DFT results

According to LAK ΔSCF on r²SCAN geometries, a Zn atom (neighbours O at 1.87, 1.93, 1.99 and 2.00 Å; nearest metal Zn at 2.92 Å; 2.75 Å from the defect) at interstitial H (charge +1; as a hydroxyl; nearest metals Zn at 2.2 Å, In at 2.5 Å, In at 2.5 Å, Zn at 2.7 Å and In at 2.8 Å) in amorphous In-Zn oxide (In:Zn = 5:1) (remark: not checked against measurements; a learned potential made the glass; without the cell's charged background, about 0.2 eV higher per unit of positive charge) has a core-level Zn 2p binding-energy shift (relative to its element's mean in the defect-free film) of -0.35 eV.
At the HSE06 ΔSCF on r²SCAN geometries level, a Zn atom (neighbours O at 1.91, 1.97, 2.01 and 2.07 Å; nearest metal Zn at 3.07 Å) in amorphous oxide with a metal composition of In:Ga:Zn = 5:1:3 (defect-free, quenched sample 4) (remark: not checked against measurements; a learned potential made the glass) shows a core-level Zn 2p binding-energy shift (relative to its element's mean in the defect-free film) of -0.25 eV.